DFT results

BaCu in R3̄m, rhombohedral
functional: r2SCAN+rVV10
reflectance (λ = 450 nm): 38 %
reflectance (λ = 550 nm): 53 %
reflectance (λ = 633 nm): 70 %
reflectance (λ = 650 nm): 70 %

BaSr₃Au₃ in Cmcm, orthorhombic
functional: r²SCAN
reflectance (λ = 450 nm): 63 %
reflectance (λ = 550 nm): 59 %
reflectance (λ = 633 nm): 63 %
reflectance (λ = 650 nm): 64 %

Na₃Sr₇Pt₂ in Cmmm, orthorhombic
functional: r²SCAN
reflectance (λ = 450 nm): 48 %
reflectance (λ = 550 nm): 65 %
reflectance (λ = 633 nm): 70 %
reflectance (λ = 650 nm): 70 %

TlSe-type In₀.₅Ga₀.₅Se
functional: r2SCAN+rVV10
reflectance (λ = 450 nm): 38 %
reflectance (λ = 550 nm): 38 %
reflectance (λ = 633 nm): 38 %
reflectance (λ = 650 nm): 38 %

Y₂AuZn₄Al₃ in P4̄m2, tetragonal
functional: r²SCAN
reflectance (λ = 450 nm): 49 %
reflectance (λ = 550 nm): 52 %
reflectance (λ = 633 nm): 51 %
reflectance (λ = 650 nm): 52 %

Sr₂Ag₄SnBi₃ in P4̄m2, tetragonal
functional: r2SCAN+rVV10
reflectance (λ = 450 nm): 43 %
reflectance (λ = 550 nm): 41 %
reflectance (λ = 633 nm): 42 %
reflectance (λ = 650 nm): 43 %

HfTiAg4 in P4/mmm
functional: r²SCAN
reflectance (λ = 450 nm): 45 %
reflectance (λ = 550 nm): 54 %
reflectance (λ = 633 nm): 52 %
reflectance (λ = 650 nm): 52 %

V₄W₃Cr₂ in C2/m, monoclinic
functional: r²SCAN
reflectance (λ = 450 nm): 58 %
reflectance (λ = 550 nm): 58 %
reflectance (λ = 633 nm): 58 %
reflectance (λ = 650 nm): 58 %

EuAu₂Si₂ in I4/mmm, tetragonal
functional: r²SCAN
reflectance (λ = 450 nm): 48 %
reflectance (λ = 550 nm): 45 %
reflectance (λ = 633 nm): 44 %
reflectance (λ = 650 nm): 44 %

Co5Ge7 in I4mm
functional: r²SCAN
reflectance (λ = 450 nm): 46 %
reflectance (λ = 550 nm): 47 %
reflectance (λ = 633 nm): 48 %
reflectance (λ = 650 nm): 48 %

YbMgAu in Pnma, orthorhombic
functional: r²SCAN
reflectance (λ = 450 nm): 67 %
reflectance (λ = 550 nm): 69 %
reflectance (λ = 633 nm): 66 %
reflectance (λ = 650 nm): 68 %

Ta₂IrS₆ in C2/m, monoclinic
functional: r2SCAN+rVV10
reflectance (λ = 450 nm): 37 %
reflectance (λ = 550 nm): 30 %
reflectance (λ = 633 nm): 31 %
reflectance (λ = 650 nm): 32 %

TiPdP in P6̄2m, hexagonal
functional: r²SCAN
reflectance (λ = 450 nm): 46 %
reflectance (λ = 550 nm): 52 %
reflectance (λ = 633 nm): 52 %
reflectance (λ = 650 nm): 51 %

ordered MoTe₀.₅Se₁.₅ in Pm, monoclinic
functional: r2SCAN+rVV10
reflectance (λ = 450 nm): 40 %
reflectance (λ = 550 nm): 38 %
reflectance (λ = 633 nm): 37 %
reflectance (λ = 650 nm): 36 %

Ba₂PdAu in P4/mmm, tetragonal
functional: r²SCAN
reflectance (λ = 450 nm): 53 %
reflectance (λ = 550 nm): 44 %
reflectance (λ = 633 nm): 44 %
reflectance (λ = 650 nm): 45 %

Ti5As2S in Pbam
functional: r²SCAN
reflectance (λ = 450 nm): 50 %
reflectance (λ = 550 nm): 56 %
reflectance (λ = 633 nm): 54 %
reflectance (λ = 650 nm): 55 %